Computed values

[DFT-HSE06] FrCs2I3F6 in C2/m: computed band gap = 4.02 eV
[DFT-PBEsol] Er3Sb2Te in P-3m1: ρ_calc = 8.272 g cm⁻³, average nearest-neighbour interatomic distance = 3.062 Å, length of lattice vector a = 4.345 Å, unit-cell parameter c = 10.72 Å, ⟨dNN⟩ (Er site, 6-fold coordination) = 3.080 Å
[DFT-PBEsol] CsCl-type LaIn in Pm-3m: maximum phonon frequency at Γ (simulation cell) = 117.4 cm-1, isotropic Poisson ratio (VRH) = 0.327
[HISS] Mn4GaC in I422 (remark: not the ground state; doubtful): atomic volume = 10.1 Å³ per atom
[DFT-HSE06] Mg3BN3 in P4/mmm: lowest ω_opt(Γ) (< 0 if imaginary) = 151.4 cm-1
[DFT-r2SCAN] FeIr7 in Fm-3m (remark: not the ground state): atomic volume = 14.1 Å³ per atom
[DFT-PBEsol] Zr3Ti3Ge2Si in P-62m: C33 = 194.5 GPa, C44 = 104.9 GPa, isotropic Poisson ratio (VRH) = 0.251, isotropic aggregate VP = 6.407 km s⁻¹, polycrystalline shear wave velocity = 3.696 km s⁻¹, θD from the mean sound velocity = 470.7 K
[DFT-HSE06] TaWSi2As2 in P4mm: computed band gap = 0.00 eV
[DFT-PBEsol] BaAsF in Cmcm, +2% biaxial strain in the (001) plane, other dimensions held (remark: doubtful): DOS near EF (about ±0.2 eV) = 0.167 states/eV per atom
[DFT-PBEsol] CdHgZnTe3 in Pmm2: lowest ω_opt(Γ) (< 0 if imaginary) = 22.11 cm-1, average κL at 300 K = 1.945 W/m-K, mean κ_lat of the monoisotopic crystal at T = 300 K = 1.956 W/m-K
[PET-OMat-S (machine-learned potential)] CaLaAuNi in Amm2: enthalpy of formation = -0.52 eV atom⁻¹
[WC] YZr2N3 in I4/mmm, +1% biaxial strain in the (001) plane: atomic volume = 12.8 Å³ per atom
[DFT-HSE06] TiMo2CN2 in P3m1: bulk modulus = 348 GPa
[DFT (LDA)] ordered In2.5Ga0.5S4 in I-4, [110] axis strained uniaxially by +1%: DOS near EF (about ±0.4 eV) = 0.258 states/eV per atom
[SevenNet-0 (machine-learned potential)] Ta2Nb2GeSi in P4mm (remark: doubtful: the cell is unstable against strain in DFT): bulk modulus = 203 GPa
[vdW-DF2] HfRuIrAl in F-43m: lowest ω_opt(Γ) (< 0 if imaginary) = 152.8 cm-1